## rock-salt ZrN (space group Fm-3m), He migration by the interstitial mechanism, path: the lowest for long-range travel
RPBE results
remark: not checked against measurements
lowest principal value of the elastic dipole difference, saddle point minus orientation-averaged ground state (positive = expansive): -6.1 eV
second-largest eigenvalue of the migration dipole tensor P_sad − ⟨P_gs⟩, ground state averaged over its orientations, positive sign for dilation: 8.3 eV
highest principal value of the activation elastic dipole tensor (saddle point minus orientation-averaged ground state, positive for expansion): 10.1 eV

## hcp Co (space group P63/mmc), Ge migration by the vacancy mechanism, path: the lowest for long-range travel, on Co's site, paired with a vacancy of Co
RPBE results
remark: a rival form or path lies close; this method missed its lab check
lowest principal value of the elastic dipole difference, saddle point minus orientation-averaged ground state (positive = expansive): -1.8 eV
second-largest eigenvalue of the migration dipole tensor P_sad − ⟨P_gs⟩, ground state averaged over its orientations, positive sign for dilation: 2.3 eV
highest principal value of the activation elastic dipole tensor (saddle point minus orientation-averaged ground state, positive for expansion): 6.3 eV

## fluorite-type CoSi2, migration of the Pt_Co–V_Co pair, path: the lowest for long-range travel
r²SCAN results
remark: a rival form or path lies close; not checked against measurements
lowest principal value of the elastic dipole difference, saddle point minus orientation-averaged ground state (positive = expansive): 6.0 eV
second-largest eigenvalue of the migration dipole tensor P_sad − ⟨P_gs⟩, ground state averaged over its orientations, positive sign for dilation: 7.0 eV
highest principal value of the activation elastic dipole tensor (saddle point minus orientation-averaged ground state, positive for expansion): 11.5 eV

## bixbyite In2O3 (space group Ia-3), Cl migration by the interstitial mechanism, path: the lowest for long-range travel, charge -1
r²SCAN results
remark: not checked against measurements
lowest principal value of the elastic dipole difference, saddle point minus orientation-averaged ground state (positive = expansive): -6.2 eV
second-largest eigenvalue of the migration dipole tensor P_sad − ⟨P_gs⟩, ground state averaged over its orientations, positive sign for dilation: -4.5 eV
highest principal value of the activation elastic dipole tensor (saddle point minus orientation-averaged ground state, positive for expansion): 2.2 eV

## GaN, Ar hopping between interstitial positions, path: the lowest for long-range travel within one plane, charge 0
GGA-PBEsol results
remark: not checked against measurements
lowest principal value of the elastic dipole difference, saddle point minus orientation-averaged ground state (positive = expansive): -11.7 eV
second-largest eigenvalue of the migration dipole tensor P_sad − ⟨P_gs⟩, ground state averaged over its orientations, positive sign for dilation: 7.5 eV
highest principal value of the activation elastic dipole tensor (saddle point minus orientation-averaged ground state, positive for expansion): 9.0 eV

## 3C-SiC (space group F-43m), Cr migration by the interstitial mechanism, path: the lowest for long-range travel, charge +1
GGA-PBEsol results
remark: not checked against measurements
lowest principal value of the elastic dipole difference, saddle point minus orientation-averaged ground state (positive = expansive): -5.7 eV
second-largest eigenvalue of the migration dipole tensor P_sad − ⟨P_gs⟩, ground state averaged over its orientations, positive sign for dilation: 11.1 eV
highest principal value of the activation elastic dipole tensor (saddle point minus orientation-averaged ground state, positive for expansion): 11.1 eV

## Ag (space group Fm-3m), Si migration by the vacancy mechanism, path: the lowest for long-range travel, on Ag's site, paired with a vacancy of Ag
r²SCAN results
remark: a rival form or path lies close; the same calculation in PBEsol missed its lab check
lowest principal value of the elastic dipole difference, saddle point minus orientation-averaged ground state (positive = expansive): 0.1 eV
second-largest eigenvalue of the migration dipole tensor P_sad − ⟨P_gs⟩, ground state averaged over its orientations, positive sign for dilation: 1.9 eV
highest principal value of the activation elastic dipole tensor (saddle point minus orientation-averaged ground state, positive for expansion): 3.7 eV

## zinc-blende Si0.5Ge0.5, Ta hopping between interstitial positions, an ordered alloy, path: the lowest for long-range travel, charge 0
HSE results
remark: a change of spin could lower the barrier; not checked against measurements
lowest principal value of the elastic dipole difference, saddle point minus orientation-averaged ground state (positive = expansive): 7.4 eV
second-largest eigenvalue of the migration dipole tensor P_sad − ⟨P_gs⟩, ground state averaged over its orientations, positive sign for dilation: 7.4 eV
highest principal value of the activation elastic dipole tensor (saddle point minus orientation-averaged ground state, positive for expansion): 7.7 eV

## InP, Sn hopping between interstitial positions, path: the lowest for long-range travel, charge +2
HSE results
remark: a rival form or path lies close; the same calculation in r2SCAN missed its lab check
lowest principal value of the elastic dipole difference, saddle point minus orientation-averaged ground state (positive = expansive): -6.8 eV
second-largest eigenvalue of the migration dipole tensor P_sad − ⟨P_gs⟩, ground state averaged over its orientations, positive sign for dilation: -4.6 eV
highest principal value of the activation elastic dipole tensor (saddle point minus orientation-averaged ground state, positive for expansion): 9.8 eV

## monoclinic HfO2 (space group P21/c), Be hopping between interstitial positions, path: the lowest for long-range travel along one line, charge +2
r²SCAN results
remark: a rival form or path lies close; not checked against measurements
lowest principal value of the elastic dipole difference, saddle point minus orientation-averaged ground state (positive = expansive): -5.3 eV
second-largest eigenvalue of the migration dipole tensor P_sad − ⟨P_gs⟩, ground state averaged over its orientations, positive sign for dilation: 3.4 eV
highest principal value of the activation elastic dipole tensor (saddle point minus orientation-averaged ground state, positive for expansion): 9.9 eV

## sapphire (Al2O3), migration of the Y_Al–V_Al pair, path: the lowest for long-range travel, charge -3
GGA-PBEsol results
remark: a rival form or path lies close; not checked against measurements
lowest principal value of the elastic dipole difference, saddle point minus orientation-averaged ground state (positive = expansive): -11.9 eV
second-largest eigenvalue of the migration dipole tensor P_sad − ⟨P_gs⟩, ground state averaged over its orientations, positive sign for dilation: 10.2 eV
highest principal value of the activation elastic dipole tensor (saddle point minus orientation-averaged ground state, positive for expansion): 25.7 eV

## α-quartz SiO2, Zr hopping between interstitial positions, path: the lowest for long-range travel along one line, charge +2
GGA-PBEsol results
remark: the supercell may bias an open shell's anisotropy; not checked against measurements
lowest principal value of the elastic dipole difference, saddle point minus orientation-averaged ground state (positive = expansive): -2.2 eV
second-largest eigenvalue of the migration dipole tensor P_sad − ⟨P_gs⟩, ground state averaged over its orientations, positive sign for dilation: 1.3 eV
highest principal value of the activation elastic dipole tensor (saddle point minus orientation-averaged ground state, positive for expansion): 4.7 eV

## zinc-blende BAs, Li hopping between interstitial positions, path: the lowest for long-range travel, charge +1
r²SCAN results
remark: not checked against measurements
lowest principal value of the elastic dipole difference, saddle point minus orientation-averaged ground state (positive = expansive): -2.1 eV
second-largest eigenvalue of the migration dipole tensor P_sad − ⟨P_gs⟩, ground state averaged over its orientations, positive sign for dilation: 4.8 eV
highest principal value of the activation elastic dipole tensor (saddle point minus orientation-averaged ground state, positive for expansion): 4.8 eV

## Ru, migration of the Pt_Ru–V_Ru pair, path: the lowest for long-range travel within one plane
GGA-PBEsol results
remark: a rival form or path lies close; this method missed its lab check
lowest principal value of the elastic dipole difference, saddle point minus orientation-averaged ground state (positive = expansive): 0.8 eV
second-largest eigenvalue of the migration dipole tensor P_sad − ⟨P_gs⟩, ground state averaged over its orientations, positive sign for dilation: 6.4 eV
highest principal value of the activation elastic dipole tensor (saddle point minus orientation-averaged ground state, positive for expansion): 10.5 eV

## β-Ga2O3 (space group C2/m), C hopping between interstitial positions, path: the lowest for long-range travel along one line, charge 0
GGA-PBEsol results
remark: not checked against measurements
lowest principal value of the elastic dipole difference, saddle point minus orientation-averaged ground state (positive = expansive): -10.8 eV
second-largest eigenvalue of the migration dipole tensor P_sad − ⟨P_gs⟩, ground state averaged over its orientations, positive sign for dilation: 8.1 eV
highest principal value of the activation elastic dipole tensor (saddle point minus orientation-averaged ground state, positive for expansion): 12.5 eV

## rock-salt TiC (space group Fm-3m), F hopping between interstitial positions, path: the lowest for long-range travel
r²SCAN results
remark: a rival form or path lies close; not checked against measurements
lowest principal value of the elastic dipole difference, saddle point minus orientation-averaged ground state (positive = expansive): -6.1 eV
second-largest eigenvalue of the migration dipole tensor P_sad − ⟨P_gs⟩, ground state averaged over its orientations, positive sign for dilation: 10.1 eV
highest principal value of the activation elastic dipole tensor (saddle point minus orientation-averaged ground state, positive for expansion): 11.3 eV